Within r²SCAN+rVV10, tetragonal PdK₅O₂I (space group P4/mmm, no. 123) is found to have a VB1–VB2 splitting of 0.00 eV.

tetragonal GaInMg₂Sr (space group I4mm, no. 107) was studied in r²SCAN, where its worst-axis resistivity scaling figure of merit ρ0 × λ equals 17.9 ×10⁻¹⁶ Ω m².

Within r²SCAN, orthorhombic SnNiTe (space group Pca2₁, no. 29) is found to have an atomic volume of 21 A^3/atom.

trigonal Au₂CuPt₃ (space group P3̄m1, no. 164) was studied in r²SCAN, where its average Bader volume per Pt atom equals 16.6 Å^3, its average Bader volume per Cu atom equals 10.8 Å^3 and its average Bader volume per Au atom equals 16.0 Å^3.